Computed values

At the r2SCAN, with independent particles level, MgTi₂N₃ (Immm) shows an imaginary refractive index k of the film at 248 nm of 1.69 and a thin-film refractive index (n) at λ = 248 nm of 2.51. According to r2SCAN, with independent particles, BaReIrB₂ (I4̄m2) has an imaginary refractive index k of the film at 248 nm of 1.77 and a thin-film refractive index (n) at λ = 248 nm of 2.68. According to r2SCAN with the gap of HSE06, with independent particles, ordered AgCdGa₀.₇₅Al₀.₂₅Te₁.₅Se₁.₅ (P2) has an imaginary refractive index k of the film at 248 nm of 1.65 and a thin-film refractive index (n) at λ = 248 nm of 2.79. At the r2SCAN+D4 with the gap of HSE06, with independent particles level, Ga₄HfSe₆ (R3̄m) shows an imaginary refractive index k of the film at 248 nm of 1.63 and a thin-film refractive index (n) at λ = 248 nm of 3.63. At the r2SCAN with the gap of HSE06, with independent particles level, Ba2BiAlSe5 (Pnma) shows an imaginary refractive index k of the film at 248 nm of 1.26 and a thin-film refractive index (n) at λ = 248 nm of 2.61. According to r2SCAN, with independent particles, NaY₃Se₄ (Cmmm) has an imaginary refractive index k of the film at 248 nm of 1.03 and a thin-film refractive index (n) at λ = 248 nm of 2.77.